Computed values

Compound; Space group; Functional; Remark; Result
SnSi5C6; R3; WC; -; CBM effective mass 0.38 m₀
Ga2PAs; P-4m2; r2SCAN; without LO-TO splitting; highest optical phonon frequency at Γ 367 cm^-1